Computed values

Ni₅PtZn₂ [I4/mmm] | BEEF-vdW | volume 12 Å³ per atom
HfZr₄N₆ [Cmcm] | r2SCAN | volume 12 Å³ per atom
KTa4Si8N16 [P-6m2] | r2SCAN | density 5.53 g/cm³ | energy above competing phases 53 meV/atom | cohesive energy 6.28 eV/atom
TlAg₇Bi₈F₃₂ [P4/mmm] | r2SCAN0 | density 7.30 g/cm³ | energy above competing phases 26 meV/atom